{"formula": "amorphous Al2O3 with 7.2 OH per nm²", "case": "Cl atom (bonded to In, and to Al of the surface) of intact adsorbed InCl3, coverage 0.90 per nm²", "xc": "PBEsol ΔSCF on r2SCAN+rVV10 geometries", "remark": "not checked against measurements; one small patch, and a learned potential made the glass; the surface is metastable, as it has a lower form; a bond of the surface opens", "Cl 2p3/2 core-level shift with respect to In-bound Cl in gaseous InCl3 [eV]": -2.38}
{"formula": "CH3-functionalized a-SiO2 with 4.1 Si-CH3 sites per nm²", "case": "Cl atom (bonded to Hf; Cl-Hf 2.32 Å; one of 2 alike) of intact adsorbed HfCl4, adsorbed at an areal density of 0.69/nm²", "xc": "r2SCAN ΔSCF on r2SCAN+rVV10 geometries", "remark": "not checked against measurements; one small patch, and a learned potential made the glass; at best metastable, as a reacted form is lower", "Cl 2p3/2 core-level shift with respect to Hf-bound Cl in gaseous HfCl4 [eV]": -2.46, "initial-state Cl 2p3/2 chemical shift referenced to Hf-bonded Cl in the free HfCl4 molecule [eV]": -1.74, "Cl 2p3/2 core-level shift minus its initial-state part, relative to Cl bonded to Hf in gas-phase HfCl4 [eV]": -0.72}
{"formula": "bare Ru(0001)", "case": "Cl atom (bonded to 3 Ru of the surface) of reacted SiMeCl3 (split into CH3Cl2Si (on Ru) and Cl (on Ru)), coverage 0.99 per nm²", "xc": "r2SCAN ΔSCF on r2SCAN+rVV10 geometries", "remark": "not checked against measurements; other products may be lower", "core-level Cl 2p3/2 binding-energy shift (relative to Cl bonded to Si in gaseous SiMeCl3, after adding the adsorbate-free surface's work function) [eV]": -2.37, "initial-state part of the Cl 2p3/2 shift (relative to Cl bonded to Si in gaseous SiMeCl3, after adding the adsorbate-free surface's work function) [eV]": 1.04, "final-state (screening) part of the Cl 2p3/2 shift (relative to Cl bonded to Si in gaseous SiMeCl3, after adding the adsorbate-free surface's work function) [eV]": -3.41}